Calculated properties

orthorhombic hafnium silicate (HfSiO₄) (Fmmm), -2.4% axial strain in the [010] direction | GGA-PBEsol | computed direct gap E_g,dir 4.436 eV
Cs2BaPbCl6 (P4/mmm), at 4 GPa | HSE06@PBE | computed direct gap E_g,dir 3.083 eV